| formula | symmetry | functional | calculated E_gap [eV] |
|---|---|---|---|
| NbMnSe4 | No. 10 | HSE06 hybrid DFT | 0.00 |
| SrCaSbF2 | I4mm | r2SCAN meta-GGA | 0.00 |
| UNa6O6 | No. 148 | HSE06 hybrid DFT | 4.22 |
| CaFeAsF | P4/nmm | HSE06 hybrid DFT | 1.12 |